At the scalar-relativistic MP2 level, an isolated pair of neutral Mn and Ta atoms (lowest electronic state found, relative to the separate atoms) (remark: not checked against measurements) shows an energy relative to the separated atoms at R = 0.9 Å of 200.8 eV.

At the DFT-PBEsol level, an isolated Ru adatom on Ta(110) whose top layer contains In at a fraction of 1/4 (remark: not checked against measurements; the added element's arrangement is assumed) shows a hopping barrier along the easiest diffusion direction of 1.861 eV and a surface exchange barrier of 1.475 eV.